First-principles data

DFT (PBEsol) gives AgAl2Te3I (Cm) an electron effective mass of 0.19 mₑ.
DFT (PBEsol) predicts that monoclinic ordered Sc<sub>0.25</sub>In<sub>0.25</sub>Al<sub>0.5</sub>N (P2/m, monoclinic) (remark: doubtful) has an electron effective mass of 0.55 mₑ.
DFT (PBEsol) gives monoclinic Au<sub>2</sub>S<sub>2</sub>SiTe<sub>2</sub>Zn (C2, monoclinic) an electron effective mass of 0.25 mₑ.
DFT (PBEsol) predicts that monoclinic AlN<sub>3</sub>Sc<sub>2</sub> (C2/m, monoclinic) (remark: doubtful: the gap is so narrow that the bands may be inverted) has an electron effective mass of 0.28 mₑ.
hybrid DFT (HSE06) gives monoclinic Br<sub>2</sub>ClHRb<sub>4</sub> (P2/m, monoclinic) (remark: doubtful) an electron effective mass of 1.27 mₑ.
DFT (LDA) predicts that tetragonal In<sub>2</sub>Te<sub>5</sub> (diindium pentatelluride) (I4/m, tetragonal) has an electron effective mass of 0.30 mₑ.
DFT (PBEsol) predicts that CsRbS2 (Imm2) has an electron effective mass of 0.68 mₑ.
HISS predicts that trigonal CaF<sub>6</sub>LiY (P3, trigonal) has an electron effective mass of 0.69 mₑ.
WC predicts that TiSiO4 (C2221) (remark: doubtful) has an electron effective mass of 3.59 mₑ.
DFT (PBEsol) gives orthorhombic AgBaS<sub>2</sub>ScTe (Cmcm, orthorhombic) (remark: doubtful: the gap is so narrow that the bands may be inverted) an electron effective mass of 0.82 mₑ.
DFT (PBEsol) gives monoclinic CdCu<sub>2</sub>GeS<sub>3</sub>Se (Cm, monoclinic) (remark: doubtful: the gap is so narrow that the bands may be inverted) an electron effective mass of 0.05 mₑ.
DFT (PBEsol) predicts that monoclinic ordered LiIn<sub>0.5</sub>Ga<sub>0.5</sub>SeTe (C2, monoclinic) has an electron effective mass of 0.21 mₑ.